DFT results

r²SCAN+D3(BJ) run on WReS4 [Cm], sheet, 1 layer finished: E_f = -0.60 eV/atom